Computed values

* α-cristobalite SiO₂(101) surface with 4.9 single silanol groups per nm², Fe atom (in CHFeO2; bonded to 2 O, and to 2 O of the surface) of the adsorbed product of the step O-Fe(C5H5)* + HCOOH → O-Fe(O2CH)* + CpH (earlier: FeCp2 binds at O-H and loses Cp as CpH), coverage 0.61 per nm²: PBEsol ΔSCF on r2SCAN+rVV10 geometries (remark: not checked against measurements; the product may have lower forms; less sure, as electrons probably drifted into a level that the hole pulls down; about the mean of a spin-split line; functionals disagree widely; less sure for a transition metal in a compound) core-level Fe 2p3/2 binding-energy shift (relative to Fe bonded to 10 C in gaseous FeCp2) 2.09 eV
* reaction Rh(EtCp)(cod)* → Rh(cyclo[CH2CH2CHCHCH2CHCHCH])(EtCp)* + H* on Rh(111) precovered with 5.7 CO per nm², 1.57 nm² cell, cod: 1,5-cyclooctadiene: rev-vdW-DF2 (remark: this method missed its lab check on clean surfaces' barriers; the barrier may be too high, as the path starts above the reactants' lowest state; any barrier to entering the layer is left out) apparent activation barrier, referenced to the gas-phase reactant -1.63 eV
* cubic boron nitride, oxygen atom occupying a nitrogen lattice site complexed with a carbon atom occupying a boron lattice site (O_N–C_B), charge -1, spin 1/2, about Cs symmetry, nucleus: B with 4 N at 1.52 to 1.59 Å, 2.11 Å from the atom with the most spin, mean of 2 alike: r2SCAN on HSE06 geometries ¹¹B nuclear quadrupole coupling eQV_zz/h 0.33 MHz, ∫(ρ↑ − ρ↓) dV over the atom's Voronoi cell 0.013 electrons
* otherwise H-terminated Si(110), band of the antisymmetric Ge-Cl stretch of Cl bonded to Ge (2 modes per cell) at the reacting site after the step GeCl4(g) → GeCl3* + Cl* (at two bonded surface atoms (bare Si and bare Si)), 1.3 nm² cell: r2SCAN+rVV10 (remark: the product may have lower forms) intensity-weighted centroid of the harmonic frequencies 397 cm⁻¹, harmonic frequency with H replaced by D 396 cm⁻¹